Computed values

## MoSi2 (I4/mmm), Pd migration by the interstitial mechanism
r2SCAN results
m_Pd at the TS: 0 μ_B
defect relaxation volume in the saddle-point configuration: 28.6 Å³
closest Pd-Si contact in the saddle-point configuration: 2.14 angstrom
closest Pd-Mo contact in the saddle-point configuration: 2.47 angstrom